First-principles data

Within EAM (force field), the (110) surface of TaCo2Al (Fm-3m) (4.2 Å film) is found to have a surface energy of 1.51 J/m2.

the (100) Cs2TlSb surface (Imm2) (d_slab = 9.2 Å) was studied in PET-OMAD-S+D3(BJ) (machine-learned potential), where its surface energy equals 0.47 J/m2.

the (100) WPt2Ni surface (I4/mmm) (d_slab = 3.8 Å) was studied in LDA (remark: doubtful: it includes the strain energy of another functional's geometry), where its surface energy equals 3.14 J/m2.

Within PET-MAD-S 1.6 (machine-learned potential), the (100) surface of Ag7Cu2 (C2/m) (8.6 Å film) is found to have a surface energy of 1.30 J/m2.

Within HSE06, the (11-20) CuGeAsS surface (R3m) (d_slab = 3.8 Å) (remark: doubtful: it includes the strain energy of another functional's geometry) is found to have a surface energy of 0.43 J/m2.

Within AM05, the (100) Sc2Pd2Ga surface (Immm) (d_slab = 6.4 Å) (remark: doubtful: it includes the strain energy of another functional's geometry) is found to have a surface energy of 1.62 J/m2.

the (10-10) Ir2B3 surface (P6_3/mmc) (d_slab = 8.0 Å) was studied in PBEsol, where its surface energy equals 1.96 J/m2.

Within MACE-MPA-0 (machine-learned potential), the (010) AuCoS2 surface (P2/c) (d_slab = 16.6 Å) is found to have a surface energy of 0.52 J/m2.

The (110) surface of VPd2Au2 (I4/mmm) (5.9 Å film) was studied in r2SCAN+SOC, where its surface energy equals 1.63 J/m2.

the (110) Fr2NiCl6 surface (Fm-3m) (d_slab = 10.9 Å) was studied in HISS+SOC (remark: doubtful: it includes the strain energy of another functional's geometry), where its surface energy equals 0.10 J/m2.

Within HISS, the (100) MgCu2GeSe4 surface (I-42m) (d_slab = 11.4 Å) (remark: doubtful: it includes the strain energy of another functional's geometry) is found to have a surface energy of 0.80 J/m2.

Within r2SCAN, the (110) Au5CuBi4 surface (I4) (d_slab = 6.1 Å) (remark: doubtful) is found to have a surface energy of 0.39 J/m2.

Within r2SCAN, the (11-20) Gd2CCl surface (R-3m) (d_slab = 5.5 Å) is found to have a surface energy of 1.18 J/m2.

the (110) Ta5Ru3 surface (P4/mmm) (d_slab = 4.5 Å) was studied in PBEsol, where its surface energy equals 2.61 J/m2.

Within r2SCAN, the (100) CaNiAgGe surface (P4/nmm) (d_slab = 7.9 Å) is found to have a surface energy of 0.86 J/m2.

Within vdW-DF3-opt2, the (101) Ba2La4As3N2 surface (I4/mmm) (d_slab = 4.8 Å) (remark: doubtful: it includes the strain energy of another functional's geometry) is found to have a surface energy of 0.68 J/m2.

the (010) NiPS surface (P2_1/c) (d_slab = 5.5 Å) was studied in r2SCAN, where its surface energy equals 0.68 J/m2.

Within SCAN+rVV10, the (010) ytterbium(II) bromide surface (Pnnm) (d_slab = 10.1 Å) is found to have a surface energy of 0.40 J/m2.

Within PET-OMAD-S (machine-learned potential), the (100) Y2Pt2In3 surface (C2/m) (d_slab = 9.5 Å) is found to have a surface energy of 1.17 J/m2.

the (100) Mg5Zn4 surface (I4/mmm) (d_slab = 17.5 Å) was studied in PBEsol, where its surface energy equals 0.80 J/m2.

Within HSE06, the (001) LaZr8 surface (I4/mmm) (d_slab = 6.8 Å) (remark: doubtful: it includes the strain energy of another functional's geometry) is found to have a surface energy of 1.35 J/m2.

the (010) Zr2VN3 surface (Immm) (d_slab = 6.7 Å) was studied in MACE-MPA-0 (machine-learned potential), where its surface energy equals 1.42 J/m2.

Within r2SCAN, the (11-20) BeZn2SeTe2 surface (P3m1) (d_slab = 8.2 Å) is found to have a surface energy of 0.32 J/m2.

Within r2SCAN, the (11-20) surface of Pb2Cd2SnSe5 (R-3m) (4.2 Å film) is found to have a surface energy of 0.18 J/m2.

Within LDA, the (100) SrPdAuAs2 surface (P4/nmm) (d_slab = 8.9 Å) (remark: doubtful: it includes the strain energy of another functional's geometry) is found to have a surface energy of 0.92 J/m2.

Within optB88-vdW, the (100) CaPdPtGe2 surface (I-4m2) (d_slab = 6.4 Å) (remark: doubtful: it includes the strain energy of another functional's geometry) is found to have a surface energy of 1.01 J/m2.

Within HSE03, the (100) surface of TiAl3N4 (I4/mmm) (8.2 Å film) (remark: doubtful: it includes the strain energy of another functional's geometry) is found to have a surface energy of 1.43 J/m2.

Within PBEsol, the (100) BaAuIn3 surface (I4mm) (d_slab = 4.7 Å) is found to have a surface energy of 0.74 J/m2.

the (101) TiNi2Si3 surface (I4/mmm) (d_slab = 7.3 Å) was studied in r2SCAN+rVV10 (remark: doubtful: it includes the strain energy of another functional's geometry), where its surface energy equals 2.17 J/m2.

the (100) TaNb2Si2 surface (P4/mbm) (d_slab = 6.7 Å) was studied in optB88-vdW (remark: doubtful: it includes the strain energy of another functional's geometry), where its surface energy equals 2.62 J/m2.

Within optB88-vdW, the (010) La2IrPd surface (Amm2) (d_slab = 7.9 Å) (remark: doubtful: it includes the strain energy of another functional's geometry) is found to have a surface energy of 1.39 J/m2.

Within HSE06, the (001) surface of K2IrCl2Br4 (C2/m) (11.7 Å film) (remark: doubtful: it includes the strain energy of another functional's geometry) is found to have a surface energy of 0.06 J/m2.